Calculations on Ge-doped m-Hf0.75Zr0.25O2 (P21/c), 6.25 cat% Ge (fully relaxed Hf23Zr7Ge2O64 supercell, one special quasi-random structure) with r2SCAN+rVV10 yield a mean Born effective charge of Ge of 4.42 e, a mean Born effective charge of Hf of 5.14 e, a mean Born effective charge of Zr of 5.24 e and a mean Born effective charge of O of -2.56 e.